Within rev-vdW-DF2, the band of the bend of OH bonded to Si (mixed with the rock of NH2 bonded to Si; the 3rd highest in wavenumber of 3 such; one mode per cell) on NH2/OH/NH-terminated amorphous Si2N2O (1.7, 3.4 and 3.4 groups/nm², respectively) (slab model with a cell area of 1.2 nm²) (remark: such values missed their lab check in r2SCAN+rVV10; one small patch, and a learned potential made the glass) is found to have a harmonic frequency of 831 1/cm.
The etch reaction LaF3(s) + 2 NMe3(g) → LaF3(NMe3)2(g) of LaF3 bulk phase [P-3c1] was studied in RPBE//r2SCAN+rVV10 (remark: only r2SCAN+rVV10 has a lab check's verdict), where its overall energy of reaction per atom etched equals 1.19 eV.
The bound F–vacancy pair, with the vacancy on the Al site, in cubic nickel monoaluminide [Pm-3m] (F with 2 Al neighbors, one Ni vacates its site to form the antisite Ni_Al) was studied in r2SCAN (remark: rough, from a coarse k-mesh), where its relaxation volume equals -0.6 Å³.
An O atom (bonded to 2 In and 1 Ga; 2.86 Å from the defect) at an O vacancy (charge 0; the missing O was bonded to 2 In and 1 Ga; nearest metals In at 1.7 Å, Ga at 1.7 Å, In at 1.8 Å, Zn at 3.4 Å and In at 3.8 Å) in low-density amorphous InGaZnO4 (4.75 g/cm³) was studied in LAK on r2SCAN geometries (remark: such values missed their lab check; a learned potential made the glass), where its ¹⁷O C_Q equals 4.87 MHz.
the aqueous conversion of [In(H2PO4)(H2O)5]²⁺ (octahedral, singlet, ligand bound by 1 phosphoryl O, protonated at phosphoryl O ×2) to [In(H2PO4)(H2O)6]²⁺ (capped trigonal prismatic, singlet, ligand bound by 1 phosphoryl O, protonated at phosphoryl O ×2) (balanced by liquid water; ligand, in any protonation state: phosphate) was studied in ωB97M-V/SMD//B3LYP-D4 with 12 explicit outer waters and a learned potential's vibrations (remark: not checked against measurements; unsure by about 10 kJ/mol), where its standard free energy change ΔG° at 25 °C equals 20.0 kJ/mol.
the gas-phase dissociative electron attachment e⁻ + AsOF → AsO⁻ + F was studied in CCSD(T)//ωB97X-D3(BJ) (remark: not checked against measurements), where its thermochemical reaction threshold ΔE(0 K) equals 3.60 eV.
A substitutional nitrogen dopant in diamond cubic silicon [Fd-3m] (charge -1, atom: Si with 1 N at 1.83 Å and 3 Si at 2.35 to 2.43 Å, 1.8 Å from the defect) was studied in PBEsol ΔSCF on r2SCAN geometries (remark: such values missed their lab check; one k-point can split like atoms by about 0.3 eV; the frozen core may make Si's shifts 10 to 20% too large), where its Si 2p core-electron binding energy shift (ΔCEBE) relative to the pristine lattice equals 0.56 eV.
Within CCSD(T)//ωB97X-D3(BJ), the gas-phase formation of GeH3SiH3 and H2 from GeH4 and SiH4 by silylation (remark: not checked against measurements) is found to have a Δ_rH(298 K) of -0.3 kJ/mol.
gaseous VOBr2 (name: dibromooxovanadium) was studied in binary-encounter-Bethe (BEB) theory on Hartree-Fock orbitals with an ωB97M-V threshold (remark: not checked against measurements; its ionization threshold is unsure; Hartree-Fock's electronic state may differ from DFT's), where its total electron-impact ionization cross section Q_ion(12 eV) equals 0.222 Å², its total electron-impact ionization cross section Q_ion(15 eV) equals 1.98 Å², its total electron-impact ionization cross section Q_ion(20 eV) equals 4.83 Å², its total electron-impact ionization cross section Q_ion(30 eV) equals 8.42 Å², its total electron-impact ionization cross section Q_ion(50 eV) equals 11.1 Å² and its total electron-impact ionization cross section Q_ion(70 eV) equals 11.6 Å².
Within r2SCAN+rVV10//rev-vdW-DF2, dissociation of adsorbed CH3CCH into CH3CC* and H* on Al-terminated Al3Ti(110) (remark: the same calculation in rev-vdW-DF2 missed its lab check) is found to have a forward activation barrier from the adsorbed reactant of 0.96 eV and a transition-state level on the energy profile, with the gas-phase reactant as zero of -1.21 eV.
Within LAK on r2SCAN geometries, an O atom (bonded to 3 In and 1 Ga at 1.88 to 2.41 Å) in amorphous InGaZnO_x (In/Ga/Zn molar ratio 5/1/3) (defect-free, melt-quenched sample 1) (remark: such values missed their lab check; a learned potential made the glass) is found to have a ¹⁷O C_Q of 3.32 MHz.
Within r2SCAN-D4//PBE0-D3(BJ), the gas-phase reaction TaCl(NH2)4 → Ta(NH2)4 + Cl is found to have a bond dissociation enthalpy, ΔH_298 of 442.6 kJ/mol.
gaseous ZnMe(NHMe) (name: methyl(methylamido)zinc) was studied in binary-encounter-Bethe (BEB) theory on Hartree-Fock orbitals with an ωB97M-V threshold (remark: not checked against measurements), where its total electron-impact ionization cross section Q_ion(10 eV) equals 0.355 Å², its total electron-impact ionization cross section Q_ion(12 eV) equals 0.851 Å², its total electron-impact ionization cross section Q_ion(15 eV) equals 1.86 Å², its total electron-impact ionization cross section Q_ion(20 eV) equals 4.22 Å², its total electron-impact ionization cross section Q_ion(30 eV) equals 7.63 Å² and its total electron-impact ionization cross section Q_ion(50 eV) equals 10.6 Å².
Within scalar-relativistic r2SCAN, a single gas-phase pair of neutral Ar and Cs atoms (lowest electronic state found, classical scattering, repulsive part of the potential, Cs projectile on a stationary Ar target, lab-frame energy) (remark: not checked against measurements) is found to have a nuclear stopping cross section at 433 eV of 811 eV Å², a nuclear stopping cross section at 1298 eV of 1390 eV Å², a nuclear stopping cross section at 4327 eV of 2230 eV Å² and a nuclear stopping cross section at 12981 eV of 3230 eV Å².
The band of the antisymmetric Hf-Cl stretch of Cl bonded to Hf (2 modes per cell) at the reacting site after the step HfCl4 → HfCl3* + Cl* on pristine Al(111) (slab model with a cell area of 1.1 nm²) was studied in rev-vdW-DF2 (remark: such values missed their lab check in r2SCAN+rVV10; the product may have lower forms), where its intensity-weighted average harmonic wavenumber equals 347 1/cm.
an isolated pair of neutral Li and F atoms (lowest electronic state found, relative to the separate atoms) was studied in scalar-relativistic MP2 (remark: not checked against measurements), where its pair potential V(r) at r = 0.9 Å equals 8.205 eV, its pair potential V(r) at r = 1 Å equals 1.937 eV, its pair potential V(r) at r = 1.1 Å equals -1.833 eV and its pair potential V(r) at r = 1.2 Å equals -4.031 eV.